DFT results

| crystal | system | theory | remark | quadrupole coupling C_Q of ¹⁷O [MHz] |
|---|---|---|---|---|
| melt-quenched amorphous InGaZnO$_{4}$ (quench rate 270 K/ps) | O atom (bonded to 2 Ga and 1 Zn at 1.88 to 2.00 Å), melt-quench model no. 7, without defects | r2SCAN with semicore states | such values missed their lab check; a learned potential made the glass | 4.90 |